| Crystal | Space group | Case | Theory | Result | experiment |
|---|---|---|---|---|---|
| Al4Co6NbTa | No. 139 | - | LDA | theoretical band gap 0.0 eV | - |
| GeLi2N2O2Zr | No. 25 | - | MACE-MPA-0 (machine-learned potential) | volume 10 Å³/atom | - |
| Al5CoNi | No. 8 | - | PBEsol | volume 14 Å³/atom | - |
| OZn | No. 156 | -2.4% biaxial strain in the (0001) plane | HSE06 | lattice constant a 3.160 Å; lattice constant c 13.41 Å; density 5.825 g/cm³; mean distance to the nearest neighbour 1.960 Å; shortest distance from Zn to its first shell of neighbours 1.959 Å; longest distance from Zn to its first shell of neighbours 1.968 Å | unstrained OZn (P63mc): density = 5.67 g/cm³ (298 K) |